Compound, Space group, Case, Functional, Largest host-atom relaxation distance [angstrom]
3R-MoSe2, R3m, "Mo_i (q = 0) defect, 36-atom supercell", rVV10, 0.137
orthorhombic ZrSi2, Fddd, "N_i (q = 0) defect, 36-atom supercell", PBE, 0.277
cubic Fe2Co21B6, Fm-3m, "B_i (q = 0) defect, 29-atom supercell", PBE, 0.044
rhombohedral LiAsF6, R-3, "F_i (q = 0) defect, 32-atom supercell", PBEsol, 0.441
monoclinic GeSi2N4, P2_1/m, "N_i (q = 0) defect, 28-atom supercell", PBEsol, 0.156
cubic Be4TeSe3, P-43m, "Se_i (q = 0) defect, 32-atom supercell", r²SCAN, 1.103
hexagonal Sc3In, -, "H_i (q = 0) defect, 24-atom supercell", PBE, 0.010
orthorhombic Ga3AlN2As2, Cmm2, "As_Ga (q = 0) defect (site 1 of 2), 32-atom supercell", PBEsol, 0.319
rhombohedral NiO, R-3m, "H_i (q = 0) defect, 28-atom supercell", PBEsol, 0.284
tetragonal CdZn3O4, P-4m2, "Zn_i (q = 0) defect, 32-atom supercell", PBE, 0.378
tetragonal KAuF4, I4/mcm, "F_i (q = 0) defect, 24-atom supercell", PBE, 0.561
hexagonal HfN, P6_3/mmc, "H_i (q = 0) defect, 36-atom supercell", r²SCAN, 0.053